DFT results

ZrSi2 [Cmcm], Ta migration by the vacancy mechanism, on Zr's site, paired with a vacancy of Zr, axes c < a < b | optB86b-vdW on r2SCAN geometries (remark: not checked against measurements; activation energies built on it missed their lab check) | in-plane migration barrier, (010) plane 5.27 eV | upper bound on the barrier to 3D long-range migration, Em 5.96 eV | energy of the highest solute–vacancy exchange transition state above the lowest-energy solute–vacancy pair 5.27 eV
the Si vacancy on Ru/Si-terminated Pnma Ru2Si(100), ideal cut, lowest-energy termination | RPBE (remark: the same calculation in r2SCAN missed its lab check on pure metals' adatoms; its lowest form is Ru vacancy plus Ru on Si's site; a lower path may exist; a lower form of the defect may exist; may depend on the cell's size; may not be converged with the cell's size; uses lower magnetic states in which it wasn't relaxed; this ideal face wouldn't be stable in equilibrium) | Em (∥ [010]) 1.63 eV | sum of formation and migration energies for diffusion along [010], stoichiometric composition at 300 °C 2.88 eV | barrier height for diffusion in the [010] direction (lowest metastable state on the path taken as zero) 1.46 eV
ZrB2 [P6/mmm], Rh diffusing interstitially | PBEsol on r2SCAN geometries (remark: not checked against measurements) | in-plane migration barrier, (001) plane 2.74 eV | migration energy for three-dimensional diffusion 3.14 eV | E_int − E_min, with E_int for the true interstitial and E_min for the lowest-energy form, on a host site 2.29 eV | migration barrier for purely interstitial diffusion, without occupying a host lattice site 0.45 eV
diffusion of the pair of substitutional Al and a vacancy on Co sites in bulk fluorite CoSi2 | PBEsol (remark: not checked against measurements; the defect's lowest form includes an antisite, and might come apart; a path might leave an antisite behind; may depend on the cell's width) | migration activation energy 2.60 eV